First-principles data

one-shot HSE06 on r2SCAN+rVV10 orbitals and geometries run on unsupported 6-cation-layer HfO₂ (001) slab cleaved from the antipolar Pbca phase, hkl for a 10.0 × 5.2 × 5.0 Å cell, bare, 2 × (Hf → Y) and 1 V_O per 52 Å² cell, dopants mid-slab (remark: not checked against measurements; includes a rearrangement of a face) finished: energy of solution of cubic bixbyite Y₂O₃ with formation of monoclinic HfO₂ = 0.319 eV per Y
r2SCAN+rVV10 run on unsupported 6-cation-layer Hf₀.₅Zr₀.₅O₂ (001) slab cleaved from the antipolar Pbca phase, 10.0 × 5.2 × 5.1 Å indexing cell, Hf,Zr alternating planes, bare, 2 Y_Hf with 1 V_O per 53 Å² cell, dopants in the sub-surface cation layer (remark: not checked against measurements; includes a lasting rearrangement of the host) finished: energy of solution of cubic bixbyite Y₂O₃ with formation of monoclinic HfO₂ = -0.186 eV per Y, doping-induced change in the vacuum level difference (dopant-side surface minus opposite surface) = 1.11 eV